First-principles data

We ran r²SCAN on HSE06 geometries on N on O's site in θ-Al2O3 (C2/m) (charge +2, spin 1/2, on the O site with 3 Al at a mean 1.83 Å, about C1 symmetry, nucleus: Al with 3 O at 1.72 to 1.75 Å and 1 N at 1.91 Å, 1.91 Å from the atom with the most spin) and found that its ²⁷Al quadrupolar coupling constant is 8.76 MHz and its spin-up minus spin-down electron count in the atom's Voronoi cell is 0.001 electrons. When a missing aluminum atom in wurtzite aluminum nitride (charge -1, spin 1, about Cs symmetry, nucleus: Al with 4 N at 1.87 to 1.89 Å, 1.87 Å from the atom with the most spin, mean of 2 alike) is calculated with r²SCAN on HSE06 geometries, the ²⁷Al quadrupolar coupling constant is -3.65 MHz and the spin-up minus spin-down electron count in the atom's Voronoi cell is -0.002 electrons.